AlInB₄N₃P₃ [Cm]; PET-OMat-S (machine-learned potential) (remark: doubtful: the cell and its end members may not have kept one structure); energy relative to the composition-weighted average of Al₂B₄N₃P₃ and In₂B₄N₃P₃ in their Cm forms 47.40 meV/atom